First-principles data

* iron rhodium, film, in (110) orientation,, about 8 Å thick, with Ti for the outermost Fe: DFT (PBEsol) net magnetic moment 0.88 μB per atom
* FeMoSi2 (space group P21), (001) surface, 14.0 Å film: DFT (PBE) net magnetic moment 0.33 μB per atom
* rhombohedral B2InO6V (space group R-3): SCAN net magnetic moment 0.20 μB per atom
* hexagonal cesium cobalt trichloride (space group P6_3/mmc): optB88-vdW net magnetic moment 0.60 μB per atom
* Fe3Si (space group Fm-3m), (110) surface, 5.9 Å film: DFT (PBE) net magnetic moment 1.59 μB per atom
* (110)-oriented B2 CoFe surface, 11.9 Å film: WC net magnetic moment 2.22 μB per atom
* MnNiP2S6 (space group C2): rev-vdW-DF2 net magnetic moment 0.69 μB per atom
* güggenite (Cu2MgO3), (010) facet, 9.5 Å film: DFT (PBE) net magnetic moment 0.11 μB per atom
* (010)-oriented monoclinic O4TiV surface (space group Pc), 13.7 Å film: DFT (PBEsol) net magnetic moment 0.17 μB per atom
* (100)-oriented tetragonal Fe2PdPt surface (space group I4/mmm), 5.7 Å film: r2SCAN+rVV10 net magnetic moment 1.78 μB per atom
* Au2Ti, film, in (001) orientation,, about 13 Å thick, with Pd for the outermost Au: LDA (VWN) (remark: doubtful) net magnetic moment 0.00 μB per atom
* (110)-oriented orthorhombic FeMnNi2 surface (space group Pmmm), 4.2 Å film: optB88-vdW net magnetic moment 2.07 μB per atom
* spinel-type AlFe2O4: rSCAN net magnetic moment 1.29 μB per atom
* SrCuMnAs2 (space group I-4m2), (100) surface, 6.0 Å film: DFT (PBEsol) net magnetic moment 0.65 μB per atom
* (110)-oriented tetragonal CdMn2Si surface (space group P4/mmm), 7.7 Å film: RPBE net magnetic moment 1.33 μB per atom
* hexagonal manganese diboride (space group P6/mmm): HSEsol (remark: not the ground state) net magnetic moment 1.00 μB per atom [lab value: saturation moment per atom = 0.19 μB (per Mn atom, corrected for Mn3B4 impurity)]
* (100)-oriented tetragonal GdNiSi surface (space group P4/nmm), 10.1 Å film: DFT (PBEsol) net magnetic moment 2.42 μB per atom
* TiFeSb4 (space group I422), (100) surface, 13.3 Å film: WC net magnetic moment 0.37 μB per atom
* (010)-oriented orthorhombic CoMnP surface (space group Pnma), 5.1 Å film: DFT-LDA net magnetic moment 0.99 μB per atom
* (100)-oriented orthorhombic Co2Fe3Ni surface (space group Cmmm), 3.9 Å film: DFT (PBE) net magnetic moment 2.14 μB per atom
* (0001)-oriented hexagonal CoNi3 surface (space group P6_3/mmc), 4.0 Å film: WC net magnetic moment 0.93 μB per atom
* CoNiCu (space group P3m1), (11-20) surface, 6.2 Å film: DFT (PBEsol) net magnetic moment 0.82 μB per atom
* NiO (space group Fm-3m): DFT (PBE) net magnetic moment 0.88 μB per atom
* (110)-oriented cubic CoMnNi2 surface (space group F-43m), 5.9 Å film: DFT (PBEsol) net magnetic moment 1.63 μB per atom